| compound | system | functional | remark | log10 of the uptake rate on Mo(110) over that on SiO2 (250 °C) | log10 of the uptake rate on Mo(110) over that on SiO2 (400 °C) |
|---|---|---|---|---|---|
| pristine Mo(110) compared to a-SiO2 with a surface OH density of 4.1 per nm² | initial uptake of MoCl5 after the inhibitor tris(dimethylamino)(methyl)silane (100 Pa; a layer with a one-molecule gap in each cell wherever it stays), precursor partial pressure 10 Pa | transition-state theory on r²SCAN+rVV10 (no better than guessing on published processes) | this method missed its lab check on sticking probabilities; first steps on ideal surfaces, not a film's selectivity; one patch of a glass that a learned potential made; the slab has a lower form; this approach missed its lab check on selectivity; uptake on Mo(110) may be too high; uptake on SiO2 is rough | 0.8 | 1.7 |